DFT results

According to ωB97M-V//r²SCAN+rVV10, AlMe3 adsorbed on GaN(0001), with OH on three in four of the top Ga atoms and H2O on the rest (coverage 0.95 per nm², intact) (remark: not checked against measurements; the slab has an unscreened polarization field; the surface is metastable, as it has a lower form; at best metastable, as a reacted form is lower in r2SCAN+rVV10) has an energy of adsorption from one-half of an isolated hexamethyldialuminum molecule of -0.79 eV. According to RPBE-D3//r²SCAN+rVV10, AlMe2Cl adsorbed on 4H-SiC(0001), with one OH on each top Si atom (intact molecule, surface coverage 1.02 nm^-2) (remark: not checked against measurements; an idealized termination) has an energy of adsorption from one-half of an isolated [(CH3)2AlCl]2 molecule of -0.18 eV. At the RPBE-D3//r²SCAN+rVV10 level, AlMe2Cl adsorbed on AlN(0001), with OH on three in four of the top Al atoms and H2O on the rest (coverage 1.00 per nm², intact) (remark: not checked against measurements; the slab has an unscreened polarization field; the surface is metastable, as it has a lower form) shows an energy of adsorption from one-half of an isolated [(CH3)2AlCl]2 molecule of -0.80 eV. According to r²SCAN+rVV10 in VASP, AlCl3 adsorbed on hydroxylated monoclinic HfO2(-111), with 2.3 terminal OH, 2.3 bridging OH and 2.3 H2O per nm² (intact molecule, surface coverage 0.76 nm^-2) (remark: not checked against measurements; a bond of the surface opens) has an adsorption energy referenced to half a gas-phase Al2Cl6 molecule of -2.30 eV. At the rev-vdW-DF2 on r²SCAN+rVV10 geometries level, one H2 molecule on free-standing monolayer 1H-MoS2 with two S vacancies, one in each face and as close as they can be (remark: r2SCAN+rVV10 missed its lab check on the few such cases measured; the molecule can also react with the sheet) shows an adsorption energy E_ads in the physisorbed state (negative when bound) of -0.069 eV. According to r²SCAN+rVV10, AlMe3 adsorbed on fluorinated rutile TiO2(110), with 5.2 terminal F and 5.2 bridging F per nm² (intact molecule, surface coverage 0.87 nm^-2) (remark: not checked against measurements; the gap nearly closes, so it's sensitive to the cell and method; depends on the slab's thickness; the surface is metastable, as it has a lower form; at best metastable, as a reacted form is lower in r2SCAN+rVV10) has an energy of adsorption from one-half of an isolated hexamethyldialuminum molecule of 0.16 eV. According to RPBE on rescaled rev-vdW-DF2 geometries, F adsorbed on Si-terminated Mo3Si(110) (most favorable site, 1.5 F atoms nm⁻²) (remark: the same calculation in rev-vdW-DF2 missed its lab check on pure metals) has an adsorption energy (F taken from gaseous HF minus ½ H2, negative if exothermic) of -0.97 eV. At the vdW-DF2 level, AlMe3 adsorbed on bare Cu(100) (coverage 0.99 per nm², intact) (remark: the same calculation in r2SCAN+rVV10 missed its lab check) shows an energy of adsorption from one-half of an isolated hexamethyldialuminum molecule of -0.25 eV. According to ωB97M-V//r²SCAN+rVV10, adsorbed BH3 on Si(111):H with every surface Si site bearing one H (intact molecule, surface coverage 0.87 nm^-2) (remark: not checked against measurements) has an adsorption energy referenced to half a gas-phase B2H6 molecule of 0.31 eV. According to rev-vdW-DF2, AlCl3 on unpassivated, bare Au(111) (intact molecule, surface coverage 0.86 nm^-2) (remark: the same calculation in r2SCAN+rVV10 missed its lab check; the real surface's reconstruction is left out) has an adsorption energy referenced to half a gas-phase Al2Cl6 molecule of -0.40 eV. According to ωB97M-V//r²SCAN+rVV10, AlMe2Cl adsorbed on diamond(111), with one H on each top C atom (intact molecule, surface coverage 1.14 nm^-2) (remark: not checked against measurements) has an energy of adsorption from one-half of an isolated [(CH3)2AlCl]2 molecule of 0.15 eV. According to ωB97M-V//r²SCAN+rVV10, AlMe3 adsorbed on bare wurtzite ZnO(10-10) (intact molecule, surface coverage 0.75 nm^-2) (remark: not checked against measurements; at best metastable, as a reacted form is lower in r2SCAN+rVV10) has an energy of adsorption from one-half of an isolated hexamethyldialuminum molecule of -2.02 eV.